Within PBEsol, the (010) facet of Pt₂TaSc [Amm2] (4.4 Å slab) is found to have a surface energy of 2.07 J/m2.